First-principles data

r2SCAN, against HSE06's band edges predicts that interstitial H in Ag2HgSiTe4 [I-42m] has a position of the defect's donor level below E$_{CBM}$ of 0.13 eV, a deepest defect level measured from the nearest band edge of 0.13 eV, an acceptor transition level relative to the valence band maximum of 0.51 eV and a formation energy of H_i⁺ at the VBM of 1.08 eV.
r2SCAN+rVV10, against HSE06's band edges predicts that $\mathrm{Sb_{Se}}$ in ordered Mg$_{0.5}$Cd$_{0.5}$Se [P-4m2] has a position of the defect's donor level below E$_{CBM}$ of 1.78 eV, an acceptor transition level relative to the valence band maximum of 1.32 eV, a deepest defect level measured from the nearest band edge of 1.18 eV, a photon energy ħω_max at the maximum of the defect emission band of 0.95 eV and a classical barrier for nonradiative carrier capture of 0.61 eV.